Simulation summary

| Formula | Space group | System | Method | Result |
|---|---|---|---|---|
| Mg10 S1 Se1 Te8 | #21 | - | DFT-r2SCAN | mean electron effective mass 0.26 m_e |
| Al7 Ba3 Mg2 | #12 | neutral point defect H_i, 36-atom simulation cell | DFT-r2SCAN | largest shift of a host atom 0.111 Å |